monoclinic Pb2Sn2SeTe2S (Pm)
functional: PET-OMat-S (machine-learned potential)
S-wave velocity of the polycrystalline material: 1.407 km s⁻¹
elastic Debye temperature θ_D: 148.1 K

orthorhombic Ca2CdO3 (001) surface (Immm), film thickness 10.0 Å
functional: HSE06
calculated energy band gap: 2.58 eV